Within r²SCAN, interstitial H (charge 0; as H on metal; nearest metals Zn at 1.7 Å, Zn at 1.8 Å, In at 3.0 Å, Zn at 3.1 Å and Ga at 3.5 Å) in amorphous InGaZnO4 of low density (5.24 g/cm³) (remark: not checked against measurements; a learned potential made the glass; the structure isn't a minimum in HSE06; this form is never the stable one in HSE06) is found to have an rms width of the whole ESR spectrum from In, Ga and H hyperfine coupling of 14.7 mT, a root-mean-square width of the entire electron spin resonance spectrum arising from indium, gallium and hydrogen hyperfine interactions (neglecting the nucleus that broadens it most) of 6.9 mT and a participation ratio (PR) of the spin density as a fraction of a roughly 170-atom cell of 0.052.